{"compound": "TlGaSe2", "space_group": "I4/mcm", "system": "electrons", "method": "HSE06 + spin-orbit coupling", "thermopower S with 1e+18 carriers/cm³ at room temperature [uV/K]": -367, "thermopower S with 1e+19 carriers/cm³ at room temperature [uV/K]": -181, "thermopower S with 1e+20 carriers/cm³ at room temperature [uV/K]": -59}
{"compound": "BaSnGe3O9", "space_group": "P-6c2, #188", "system": "n-type conduction", "method": "r2SCAN + spin-orbit coupling", "thermopower S with 1e+18 carriers/cm³ at room temperature [uV/K]": -374, "thermopower S with 1e+19 carriers/cm³ at room temperature [uV/K]": -187, "thermopower S with 1e+20 carriers/cm³ at room temperature [uV/K]": -53}
{"compound": "B-Ta2O5", "system": "n-type conduction", "method": "HSE06 + spin-orbit coupling", "thermopower S with 1e+18 carriers/cm³ at room temperature [uV/K]": -716, "thermopower S with 1e+19 carriers/cm³ at room temperature [uV/K]": -518, "thermopower S with 1e+20 carriers/cm³ at room temperature [uV/K]": -323, "thermopower S with 1e+21 carriers/cm³ at room temperature [uV/K]": -147}
{"compound": "SbP3O9", "space_group": "Cc, #9", "system": "valence-band holes", "method": "HSE06 + spin-orbit coupling", "remark": "The holes are so heavy that they may hop rather than move in bands, which the calculation assumes", "thermopower S with 1e+18 carriers/cm³ at room temperature [uV/K]": 740, "thermopower S with 1e+19 carriers/cm³ at room temperature [uV/K]": 541, "thermopower S with 1e+20 carriers/cm³ at room temperature [uV/K]": 343, "thermopower S with 1e+21 carriers/cm³ at room temperature [uV/K]": 143}
{"compound": "Cu2SnS3", "space_group": "Cmc21, #36", "system": "n-type conduction", "method": "r2SCAN + spin-orbit coupling", "remark": "The undoped crystal's own electrons and holes change the coefficient by 10 μV/K or more up to 10¹⁸ per cm³ at 300 K, up to 10¹⁹ at 600 K and up to 10²⁰ at 900 K, and the second set's often at heavier doping and lower temperature too. Those values hang on the gap, and on giving electrons and holes the same relaxation time. r2SCAN usually makes a gap too narrow. HSE06 gives these bands a gap of 0.70 eV", "thermopower S with 1e+18 carriers/cm³ at room temperature [uV/K]": -94, "thermopower S with 1e+19 carriers/cm³ at room temperature [uV/K]": -64, "thermopower S with 1e+20 carriers/cm³ at room temperature [uV/K]": -35}
{"compound": "wolframite-type ScTaO4", "space_group": "P2/c, #13", "system": "n-type conduction", "method": "r2SCAN + spin-orbit coupling", "thermopower S with 1e+18 carriers/cm³ at room temperature [uV/K]": -767, "thermopower S with 1e+19 carriers/cm³ at room temperature [uV/K]": -568, "thermopower S with 1e+20 carriers/cm³ at room temperature [uV/K]": -371, "thermopower S with 1e+21 carriers/cm³ at room temperature [uV/K]": -181}
{"compound": "RbY(SeO3)Cl2", "space_group": "P-1, #2", "system": "n-type conduction", "method": "HSE06 + spin-orbit coupling", "remark": "The electrons are so heavy that they may hop rather than move in bands, which the calculation assumes", "thermopower S with 1e+18 carriers/cm³ at room temperature [uV/K]": -759, "thermopower S with 1e+19 carriers/cm³ at room temperature [uV/K]": -561, "thermopower S with 1e+20 carriers/cm³ at room temperature [uV/K]": -363, "thermopower S with 1e+21 carriers/cm³ at room temperature [uV/K]": -166}
{"compound": "C6H18O8P2Zn", "space_group": "C2/c, #15", "system": "valence-band holes", "method": "r2SCAN + spin-orbit coupling", "thermopower S with 1e+18 carriers/cm³ at room temperature [uV/K]": 717, "thermopower S with 1e+19 carriers/cm³ at room temperature [uV/K]": 519, "thermopower S with 1e+20 carriers/cm³ at room temperature [uV/K]": 319, "thermopower S with 1e+21 carriers/cm³ at room temperature [uV/K]": 104}
{"compound": "Mg2Sn2As3P", "space_group": "C2", "system": "electrons", "method": "HSE06 + spin-orbit coupling", "thermopower S with 1e+18 carriers/cm³ at room temperature [uV/K]": -222, "thermopower S with 1e+19 carriers/cm³ at room temperature [uV/K]": -76, "thermopower S with 1e+20 carriers/cm³ at room temperature [uV/K]": -33}
{"compound": "Cs2Pt3S4", "space_group": "Fmmm, #69", "system": "n-type conduction", "method": "HSE06 + spin-orbit coupling", "thermopower S with 1e+18 carriers/cm³ at room temperature [uV/K]": -669, "thermopower S with 1e+19 carriers/cm³ at room temperature [uV/K]": -471, "thermopower S with 1e+20 carriers/cm³ at room temperature [uV/K]": -279, "thermopower S with 1e+21 carriers/cm³ at room temperature [uV/K]": -106}
{"compound": "Rb2LiAsO4", "space_group": "Cmc21, #36", "system": "valence-band holes", "method": "HSE06 + spin-orbit coupling", "remark": "The holes are so heavy that they may hop rather than move in bands, which the calculation assumes", "thermopower S with 1e+18 carriers/cm³ at room temperature [uV/K]": 732, "thermopower S with 1e+19 carriers/cm³ at room temperature [uV/K]": 534, "thermopower S with 1e+20 carriers/cm³ at room temperature [uV/K]": 338, "thermopower S with 1e+21 carriers/cm³ at room temperature [uV/K]": 156}
{"compound": "Ca5Ge3", "space_group": "I4/mcm, #140", "system": "valence-band holes", "method": "r2SCAN + spin-orbit coupling", "remark": "The undoped crystal's own electrons and holes change the coefficient by 10 μV/K or more up to 10²¹ per cm³ at 300 K, up to 10²¹ at 600 K and up to 10²¹ at 900 K, and the second set's often at heavier doping and lower temperature too. Those values, of which some even have their sign reversed, hang on the overlap, and on giving electrons and holes the same relaxation time. r2SCAN can close a real gap. HSE06 gives these bands no gap", "thermopower S with 1e+18 carriers/cm³ at room temperature [uV/K]": -7, "thermopower S with 1e+19 carriers/cm³ at room temperature [uV/K]": -6, "thermopower S with 1e+20 carriers/cm³ at room temperature [uV/K]": 5, "thermopower S with 1e+21 carriers/cm³ at room temperature [uV/K]": 42}
{"compound": "Mg2CdZn2Te5", "space_group": "I-4m2", "system": "holes", "method": "HSE06 + spin-orbit coupling", "thermopower S with 1e+18 carriers/cm³ at room temperature [uV/K]": 457, "thermopower S with 1e+19 carriers/cm³ at room temperature [uV/K]": 272, "thermopower S with 1e+20 carriers/cm³ at room temperature [uV/K]": 126, "thermopower S with 1e+21 carriers/cm³ at room temperature [uV/K]": 32}
{"compound": "Li6Si2O7", "space_group": "P-421m, #113", "system": "n-type conduction", "method": "HSE06 + spin-orbit coupling", "thermopower S with 1e+18 carriers/cm³ at room temperature [uV/K]": -436, "thermopower S with 1e+19 carriers/cm³ at room temperature [uV/K]": -243, "thermopower S with 1e+20 carriers/cm³ at room temperature [uV/K]": -86, "thermopower S with 1e+21 carriers/cm³ at room temperature [uV/K]": -24}
{"compound": "KOH", "space_group": "P21/c", "system": "holes", "method": "HSE06 + spin-orbit coupling", "thermopower S with 1e+18 carriers/cm³ at room temperature [uV/K]": 674, "thermopower S with 1e+19 carriers/cm³ at room temperature [uV/K]": 476, "thermopower S with 1e+20 carriers/cm³ at room temperature [uV/K]": 278, "thermopower S with 1e+21 carriers/cm³ at room temperature [uV/K]": 91}
{"compound": "cubic ZnS", "system": "n-type conduction", "method": "r2SCAN + spin-orbit coupling", "thermopower S with 1e+19 carriers/cm³ at room temperature [uV/K]": -116, "thermopower S with 1e+20 carriers/cm³ at room temperature [uV/K]": -31}
{"compound": "Mg6HfO8", "space_group": "Fm-3m, #225", "system": "n-type conduction", "method": "HSE06 + spin-orbit coupling", "thermopower S with 1e+18 carriers/cm³ at room temperature [uV/K]": -365, "thermopower S with 1e+19 carriers/cm³ at room temperature [uV/K]": -179, "thermopower S with 1e+20 carriers/cm³ at room temperature [uV/K]": -52}
{"compound": "W3MoSe8", "space_group": "P-6m2, #187", "system": "valence-band holes", "method": "r2SCAN + spin-orbit coupling", "remark": "The undoped crystal's own electrons and holes change the coefficient by 10 μV/K or more up to 10¹⁸ per cm³ at 900 K, and the second set's often at heavier doping and lower temperature too. Those values hang on the gap, and on giving electrons and holes the same relaxation time. r2SCAN usually makes a gap too narrow. HSE06 gives these bands a gap of 1.31 eV", "thermopower S with 1e+18 carriers/cm³ at room temperature [uV/K]": 486, "thermopower S with 1e+19 carriers/cm³ at room temperature [uV/K]": 292, "thermopower S with 1e+20 carriers/cm³ at room temperature [uV/K]": 144, "thermopower S with 1e+21 carriers/cm³ at room temperature [uV/K]": 35}
{"compound": "HgZnSe2", "space_group": "Cm, #8", "system": "valence-band holes", "method": "r2SCAN + spin-orbit coupling", "remark": "The undoped crystal's own electrons and holes change the coefficient by 10 μV/K or more up to 10¹⁸ per cm³ at 600 K and up to 10¹⁹ at 900 K, and the second set's often at heavier doping and lower temperature too. Those values, of which some even have their sign reversed, hang on the gap, and on giving electrons and holes the same relaxation time. r2SCAN usually makes a gap too narrow. HSE06 gives these bands a gap of 0.84 eV", "thermopower S with 1e+18 carriers/cm³ at room temperature [uV/K]": 418, "thermopower S with 1e+19 carriers/cm³ at room temperature [uV/K]": 236, "thermopower S with 1e+20 carriers/cm³ at room temperature [uV/K]": 114, "thermopower S with 1e+21 carriers/cm³ at room temperature [uV/K]": 46}
{"compound": "Cu2ZnSnTe3Se", "space_group": "Cm", "system": "electrons", "method": "r2SCAN + spin-orbit coupling", "remark": "The undoped crystal's own electrons and holes change the coefficient by 10 μV/K or more up to 10¹⁹ per cm³ at 300 K, up to 10²⁰ at 600 K and up to 10²⁰ at 900 K, and the second set's often at heavier doping and lower temperature too. Those values, of which some even have their sign reversed, hang on the overlap, and on giving electrons and holes the same relaxation time. r2SCAN can close a real gap. HSE06 gives these bands a gap of 0.27 eV", "thermopower S with 1e+18 carriers/cm³ at room temperature [uV/K]": 4, "thermopower S with 1e+19 carriers/cm³ at room temperature [uV/K]": -4, "thermopower S with 1e+20 carriers/cm³ at room temperature [uV/K]": -52, "thermopower S with 1e+21 carriers/cm³ at room temperature [uV/K]": -24}
{"compound": "BaLaAuTe2Se", "space_group": "Cmcm, #63", "system": "n-type conduction", "method": "r2SCAN + spin-orbit coupling", "remark": "The undoped crystal's own electrons and holes change the coefficient by 10 μV/K or more up to 10¹⁸ per cm³ at 900 K, and the second set's often at heavier doping and lower temperature too. Those values hang on the gap, and on giving electrons and holes the same relaxation time. r2SCAN usually makes a gap too narrow. HSE06 gives these bands a gap of 1.31 eV", "thermopower S with 1e+18 carriers/cm³ at room temperature [uV/K]": -471, "thermopower S with 1e+19 carriers/cm³ at room temperature [uV/K]": -277, "thermopower S with 1e+20 carriers/cm³ at room temperature [uV/K]": -112, "thermopower S with 1e+21 carriers/cm³ at room temperature [uV/K]": -31}
{"compound": "tetragonal BaTiO3", "space_group": "P4mm", "system": "electrons", "method": "HSE06 + spin-orbit coupling", "thermopower S with 1e+18 carriers/cm³ at room temperature [uV/K]": -519, "thermopower S with 1e+19 carriers/cm³ at room temperature [uV/K]": -324, "thermopower S with 1e+20 carriers/cm³ at room temperature [uV/K]": -148, "thermopower S with 1e+21 carriers/cm³ at room temperature [uV/K]": -33}
{"compound": "Sr(IO3)2·H2O", "space_group": "C2/c, #15", "system": "valence-band holes", "method": "r2SCAN + spin-orbit coupling", "thermopower S with 1e+18 carriers/cm³ at room temperature [uV/K]": 667, "thermopower S with 1e+19 carriers/cm³ at room temperature [uV/K]": 469, "thermopower S with 1e+20 carriers/cm³ at room temperature [uV/K]": 272, "thermopower S with 1e+21 carriers/cm³ at room temperature [uV/K]": 93}
{"compound": "monoclinic Y2O3", "system": "valence-band holes", "method": "r2SCAN + spin-orbit coupling", "thermopower S with 1e+18 carriers/cm³ at room temperature [uV/K]": 693, "thermopower S with 1e+19 carriers/cm³ at room temperature [uV/K]": 496, "thermopower S with 1e+20 carriers/cm³ at room temperature [uV/K]": 308, "thermopower S with 1e+21 carriers/cm³ at room temperature [uV/K]": 160}
{"compound": "BiPtSbO6", "space_group": "P-31c, #163", "system": "n-type conduction", "method": "HSE06 + spin-orbit coupling", "thermopower S with 1e+18 carriers/cm³ at room temperature [uV/K]": -610, "thermopower S with 1e+19 carriers/cm³ at room temperature [uV/K]": -412, "thermopower S with 1e+20 carriers/cm³ at room temperature [uV/K]": -224, "thermopower S with 1e+21 carriers/cm³ at room temperature [uV/K]": -79}
{"compound": "β-Zn2V2O7", "system": "n-type conduction", "method": "HSE06 + spin-orbit coupling", "thermopower S with 1e+18 carriers/cm³ at room temperature [uV/K]": -627, "thermopower S with 1e+19 carriers/cm³ at room temperature [uV/K]": -431, "thermopower S with 1e+20 carriers/cm³ at room temperature [uV/K]": -255, "thermopower S with 1e+21 carriers/cm³ at room temperature [uV/K]": -132}
{"compound": "TlVO3", "space_group": "Pbcm, #57", "system": "valence-band holes", "method": "r2SCAN + spin-orbit coupling", "thermopower S with 1e+18 carriers/cm³ at room temperature [uV/K]": 711, "thermopower S with 1e+19 carriers/cm³ at room temperature [uV/K]": 512, "thermopower S with 1e+20 carriers/cm³ at room temperature [uV/K]": 315, "thermopower S with 1e+21 carriers/cm³ at room temperature [uV/K]": 130}
{"compound": "TlSe-type TlS", "system": "valence-band holes", "method": "r2SCAN + spin-orbit coupling", "remark": "The undoped crystal's own electrons and holes change the coefficient by 10 μV/K or more up to 10¹⁸ per cm³ at 600 K and up to 10¹⁹ at 900 K, and the second set's often at heavier doping and lower temperature too. Those values, of which some even have their sign reversed, hang on the gap, and on giving electrons and holes the same relaxation time. r2SCAN usually makes a gap too narrow. HSE06 gives these bands a gap of 1.04 eV", "thermopower S with 1e+18 carriers/cm³ at room temperature [uV/K]": 419, "thermopower S with 1e+19 carriers/cm³ at room temperature [uV/K]": 227, "thermopower S with 1e+20 carriers/cm³ at room temperature [uV/K]": 76}
{"compound": "Sc(NH3)Br3", "space_group": "P-1, #2", "system": "valence-band holes", "method": "HSE06 + spin-orbit coupling", "thermopower S with 1e+18 carriers/cm³ at room temperature [uV/K]": 573, "thermopower S with 1e+19 carriers/cm³ at room temperature [uV/K]": 376, "thermopower S with 1e+20 carriers/cm³ at room temperature [uV/K]": 190, "thermopower S with 1e+21 carriers/cm³ at room temperature [uV/K]": 45}
{"compound": "Ba2SnSbAs", "space_group": "P21/m", "system": "holes", "method": "HSE06 + spin-orbit coupling", "thermopower S with 1e+18 carriers/cm³ at room temperature [uV/K]": 449, "thermopower S with 1e+19 carriers/cm³ at room temperature [uV/K]": 262, "thermopower S with 1e+20 carriers/cm³ at room temperature [uV/K]": 103, "thermopower S with 1e+21 carriers/cm³ at room temperature [uV/K]": 17}
{"compound": "LaPS", "space_group": "Pnma, #62", "system": "valence-band holes", "method": "r2SCAN + spin-orbit coupling", "remark": "The undoped crystal's own electrons and holes change the coefficient by 10 μV/K or more up to 10¹⁹ per cm³ at 600 K and up to 10²⁰ at 900 K, and the second set's often at heavier doping and lower temperature too. Those values, of which some even have their sign reversed, hang on the gap, and on giving electrons and holes the same relaxation time. r2SCAN usually makes a gap too narrow. HSE06 gives these bands a gap of 0.73 eV", "thermopower S with 1e+18 carriers/cm³ at room temperature [uV/K]": 644, "thermopower S with 1e+19 carriers/cm³ at room temperature [uV/K]": 446, "thermopower S with 1e+20 carriers/cm³ at room temperature [uV/K]": 248, "thermopower S with 1e+21 carriers/cm³ at room temperature [uV/K]": 75}
{"compound": "MgIn2Se4", "space_group": "R-3m, #166", "system": "n-type conduction", "method": "r2SCAN + spin-orbit coupling", "remark": "The undoped crystal's own electrons and holes change the coefficient by 10 μV/K or more up to 10¹⁸ per cm³ at 900 K, and the second set's often at heavier doping and lower temperature too. Those values hang on the gap, and on giving electrons and holes the same relaxation time. r2SCAN usually makes a gap too narrow. HSE06 gives these bands a gap of 1.17 eV", "thermopower S with 1e+18 carriers/cm³ at room temperature [uV/K]": -246, "thermopower S with 1e+19 carriers/cm³ at room temperature [uV/K]": -90, "thermopower S with 1e+20 carriers/cm³ at room temperature [uV/K]": -25}